Calculated properties

Task: estimate the GGA-PBEsol result for tetragonal TiAu2Zn (P4/mmm) (on the lattice of ScAu2Zn) (remark: doubtful).
Answer: ħω_p,c 4.918 eV

Task: estimate the GGA-PBEsol result for hexagonal Na2AuCuTe2 (P-6m2).
Answer: volume per atom 25.0 Å^3/atom

Q: What does r²SCAN give for tetragonal Fe2Pd3Cu (P4/mmm)?
A: The calculated band gap is 0.00 eV.

Task: estimate the r2SCAN+D3(BJ) result for TaMoS3Te (P3m1) (+2% biaxial strain in the (0001) plane, other dimensions held).
Answer: mean NN distance 2.507 angstrom, distance from sulfur to the closest atom in its first coordination shell 2.441 angstrom and longest center-to-vertex distance in the S coordination polyhedron 2.459 angstrom